DFT results

ScNbRh<sub>6</sub> (Fm-3m, no. 225) by r2SCAN → Sc 3d orbital occupancy per atom 1.8, Sc 3d-band center vs. E<sub>F</sub> (occupied states) -2.56 eV, Nb 4d orbital occupancy per atom 4.0, Nb 4d-band center vs. E<sub>F</sub> (occupied states) -2.93 eV, Rh 4d orbital occupancy per atom 8.2, Rh 4d-band center vs. E<sub>F</sub> (occupied states) -2.70 eV
Sn<sub>2</sub>TaNbS<sub>4</sub> (P-6m2, no. 187) by r2SCAN → S 3p orbital occupancy per atom 4.5, S 3p-band center vs. E<sub>F</sub> (occupied states) -4.08 eV
LaYCo<sub>2</sub>Si<sub>2</sub> (P4mm, no. 99) by r2SCAN → Co 3d orbital occupancy per atom 7.9, Co 3d-band center vs. E<sub>F</sub> (occupied states) -2.13 eV, Si 3p orbital occupancy per atom 3.0, Si 3p-band center vs. E<sub>F</sub> (occupied states) -3.13 eV
Ac(OH)<sub>2</sub>Br (P2<sub>1</sub>/m, no. 11) by r2SCAN → H 1s orbital occupancy per atom 0.3, hydrogen 1s band centre (filled states only, valence band top at zero) -5.17 eV, Br 4p orbital occupancy per atom 5.4, bromine 4p band centre (filled states only, valence band top at zero) -1.08 eV
YTh<sub>3</sub>P<sub>4</sub> (Pm-3m, no. 221) by r2SCAN → Y 4d orbital occupancy per atom 1.9, Th 6d orbital occupancy per atom 2.7, Th 5f orbital occupancy per atom 0.5, Th 5f-band center vs. E<sub>F</sub> (occupied states) -2.17 eV, P 3p orbital occupancy per atom 3.7, P 3p-band center vs. E<sub>F</sub> (occupied states) -3.19 eV
Y2W4Ni3C3 (C2/c) by r2SCAN → C 2p orbital occupancy per atom 3.2, C 2p-band center vs. E<sub>F</sub> (occupied states) -5.08 eV
Y<sub>3</sub>Co<sub>6</sub>Ga<sub>2</sub> (Im-3m, no. 229) by r2SCAN → Y 4d orbital occupancy per atom 2.3, Y 4d-band center vs. E<sub>F</sub> (occupied states) -2.23 eV, Co 3d orbital occupancy per atom 7.8, Co 3d-band center vs. E<sub>F</sub> (occupied states) -2.30 eV, Ga 4s orbital occupancy per atom 1.2, Ga 4s-band center vs. E<sub>F</sub> (occupied states) -7.25 eV
Sr3GeS4 (Pmmm) by r2SCAN+rVV10 → Ge 4s orbital occupancy per atom 1.9, germanium 4s band centre (filled states only, valence band top at zero) -6.29 eV, Ge 4p orbital occupancy per atom 1.7, S 3p orbital occupancy per atom 5.2, sulfur 3p band centre (filled states only, valence band top at zero) -1.71 eV
K<sub>2</sub>CuSbCl<sub>6</sub> (P1, no. 1) by r2SCAN+rVV10 → K 3p orbital occupancy per atom 6.0, potassium 3p band centre (filled states only, valence band top at zero) -13.52 eV, Cu 3d orbital occupancy per atom 9.8, copper 3d band centre (filled states only, valence band top at zero) -0.66 eV, Sb 5s orbital occupancy per atom 1.9, antimony 5s band centre (filled states only, valence band top at zero) -8.29 eV
La<sub>3</sub>RuAl<sub>3</sub>Si<sub>2</sub> (P-62m, no. 189) by r2SCAN → Al 3p orbital occupancy per atom 2.0, Al 3p-band center vs. E<sub>F</sub> (occupied states) -2.99 eV, Si 3p orbital occupancy per atom 2.9, Si 3p-band center vs. E<sub>F</sub> (occupied states) -2.20 eV
CsCeO(AsO<sub>4</sub>) (C2/c, no. 15) by r2SCAN → Cs 5p orbital occupancy per atom 5.9, cesium 5p band centre (filled states only, valence band top at zero) -5.83 eV, Ce 5d orbital occupancy per atom 1.4, cerium 5d band centre (filled states only, valence band top at zero) -2.66 eV, Ce 4f orbital occupancy per atom 0.9, cerium 4f band centre (filled states only, valence band top at zero) -1.02 eV
dhcp Pd (P63/mmc) by r2SCAN → Pd 4d orbital occupancy per atom 9.2, Pd 4d-band center vs. E<sub>F</sub> (occupied states) -2.58 eV
CrSb2Se4 (C2/m) by r2SCAN+rVV10 → Cr 3d orbital occupancy per atom 4.8, Cr 3d-band center vs. E<sub>F</sub> (occupied states) -2.39 eV, Sb 5s orbital occupancy per atom 1.9, Sb 5s-band center vs. E<sub>F</sub> (occupied states) -9.49 eV, Sb 5p orbital occupancy per atom 2.5, Se 4p orbital occupancy per atom 4.5
Cs<sub>2</sub>BaI<sub>2</sub>Cl<sub>2</sub> (I4/mmm, no. 139) by r2SCAN+rVV10 → Cs 5p orbital occupancy per atom 6.0, cesium 5p band centre (filled states only, valence band top at zero) -7.14 eV, Ba 5p orbital occupancy per atom 6.0, barium 5p band centre (filled states only, valence band top at zero) -11.20 eV, I 5p orbital occupancy per atom 5.7, iodine 5p band centre (filled states only, valence band top at zero) -0.31 eV
LaCm<sub>3</sub>O<sub>4</sub>Cl<sub>4</sub> (Amm2, no. 38) by r2SCAN → Cm 5f orbital occupancy per atom 7.1, mean energy of filled Cm 5f states referenced to the top of the valence band -0.99 eV, O 2p orbital occupancy per atom 4.8, oxygen 2p band centre (filled states only, valence band top at zero) -2.20 eV, Cl 3p orbital occupancy per atom 5.4, chlorine 3p band centre (filled states only, valence band top at zero) -2.69 eV
Li<sub>3</sub>ScNp<sub>2</sub>Se<sub>6</sub> (C2/m, no. 12) by r2SCAN → Sc 3d orbital occupancy per atom 1.6, Np 6d orbital occupancy per atom 2.0, Np 5f orbital occupancy per atom 4.2, neptunium 5f band centre (filled states only, valence band top at zero) -0.72 eV, Se 4p orbital occupancy per atom 4.8, selenium 4p band centre (filled states only, valence band top at zero) -3.10 eV
alpha-Na<sub>2</sub>PtO<sub>3</sub> (C2/c, no. 15) by r2SCAN → Pt 5d orbital occupancy per atom 7.7, platinum 5d band centre (filled states only, valence band top at zero) -3.66 eV, O 2p orbital occupancy per atom 5.0, oxygen 2p band centre (filled states only, valence band top at zero) -3.33 eV
Sc<sub>2</sub>AgSe (Cmcm, no. 63) by r2SCAN → Sc 3d orbital occupancy per atom 1.9, Sc 3d-band center vs. E<sub>F</sub> (occupied states) -2.30 eV, Ag 4d orbital occupancy per atom 9.7, Ag 4d-band center vs. E<sub>F</sub> (occupied states) -5.50 eV, Se 4p orbital occupancy per atom 4.8, Se 4p-band center vs. E<sub>F</sub> (occupied states) -4.96 eV
Ca<sub>2</sub>Rh<sub>3</sub>PdSn<sub>4</sub> (P-4m2, no. 115) by r2SCAN → Sn 5p orbital occupancy per atom 2.8, Sn 5p-band center vs. E<sub>F</sub> (occupied states) -3.14 eV
CdP<sub>15</sub> (P-1, no. 2) by r2SCAN+rVV10 → Cd 4d orbital occupancy per atom 10, Cd 4d-band center vs. E<sub>F</sub> (occupied states) -10.04 eV, P 3p orbital occupancy per atom 3.4, P 3p-band center vs. E<sub>F</sub> (occupied states) -5.33 eV
CdCN3H6Br3 (C2/c) by r2SCAN+rVV10 → H 1s orbital occupancy per atom 0.5, hydrogen 1s band centre (filled states only, valence band top at zero) -7.63 eV, Br 4p orbital occupancy per atom 5.7, bromine 4p band centre (filled states only, valence band top at zero) -1.08 eV
Cs<sub>3</sub>VF<sub>6</sub> (P2<sub>1</sub>/c, no. 14) by r2SCAN+U → Cs 5p orbital occupancy per atom 5.9, cesium 5p band centre (filled states only, valence band top at zero) -8.20 eV, V 3d orbital occupancy per atom 2.9, vanadium 3d band centre (filled states only, valence band top at zero) -2.29 eV, F 2p orbital occupancy per atom 5.7, fluorine 2p band centre (filled states only, valence band top at zero) -4.43 eV
kesterite AZTS by r2SCAN → Sn 5p orbital occupancy per atom 1.9, S 3p orbital occupancy per atom 4.9, sulfur 3p band centre (filled states only, valence band top at zero) -3.07 eV
Y<sub>2</sub>NiRh<sub>3</sub>As<sub>4</sub> (P-4m2, no. 115) by r2SCAN → Y 4d orbital occupancy per atom 2.1, Y 4d-band center vs. E<sub>F</sub> (occupied states) -2.73 eV, Ni 3d orbital occupancy per atom 8.8, Ni 3d-band center vs. E<sub>F</sub> (occupied states) -2.11 eV, Rh 4d orbital occupancy per atom 8.3, Rh 4d-band center vs. E<sub>F</sub> (occupied states) -3.13 eV